Q: What does DFT-PBEsol give for FeNi6Zn (P4/mmm, no. 123)?
A: The lattice constant a is 3.508 Å and the lattice constant c is 6.969 Å.

Q: What does r²SCAN+D3(BJ) give for a P-on-S substitution (P_S) (site 1 of 7) in Hf2Zr2S7Se (P3m1, no. 156) (site fraction 1/28)?
A: The lattice constant a is 3.669 Å, the lattice constant c is 23.43 Å, the mean distance from the doped site to its 3 nearest neighbours is 2.594 Å and the change in volume per atom is -0.567 %.